Computed values

Crystal	Space group	Method	Volume [Å³/atom]
ZrCuPdAu	Pmmm	vdW-DF-cx	16.3